Q: What does r2SCAN give for Pb2WO5 [C2/c]?
A: The formation energy per atom is -1.85 eV atom⁻¹.

Task: estimate the AM05 result for monoclinic Sr2CaPd3Si6 [C2/m] (remark: doubtful: it includes the strain energy of another functional's geometry).
Answer: formation energy per atom -0.63 eV atom⁻¹

Task: estimate the r2SCAN result for monoclinic TaVSi4 [Cm].
Answer: formation energy per atom -0.03 eV atom⁻¹

Q: What does AM05 give for rhombohedral Ta2GaB [R3m] (remark: doubtful: it includes the strain energy of another functional's geometry)?
A: The formation energy per atom is -0.49 eV atom⁻¹.

Task: estimate the r2SCAN+D3(BJ) result for RbTaSCl4 [C2].
Answer: formation energy per atom -1.77 eV atom⁻¹

Task: estimate the PET-MAD-S 1.6+D3(BJ) (machine-learned potential) result for tetragonal RbAgCdTe2 [I-4m2].
Answer: formation energy per atom -0.70 eV atom⁻¹

Q: What does GAM give for tetragonal ordered Ba0.5Sr0.5CdSi0.75Ge0.25 [I4mm]?
A: The formation energy per atom is -0.02 eV atom⁻¹.

Q: What does r2SCAN give for TaIrPtNi [I-4m2]?
A: The formation energy per atom is -0.60 eV atom⁻¹.

Task: estimate the r2SCAN+SOC result for hexagonal BaAu3B2 [P6/mmm].
Answer: formation energy per atom 0.15 eV atom⁻¹

Q: What does r2SCAN give for SrAg2Te2 [P-3m1]?
A: The formation energy per atom is -0.87 eV atom⁻¹.

Q: What does HSE06 give for orthorhombic Mo4Pt3Cu [Cmm2] (remark: doubtful: it includes the strain energy of another functional's geometry)?
A: The formation energy per atom is -0.20 eV atom⁻¹.

Q: What does r2SCAN give for MgTiTeO6 [P312]?
A: The formation energy per atom is -2.26 eV atom⁻¹.